Calculated properties

Within TPSSh, Pd3PtAg2S6 (P-3m1) is found to have a mixing enthalpy with respect to P-3m1 Pd2AgS3 and P-3m1 Pt2AgS3 of -10.39 meV atom⁻¹.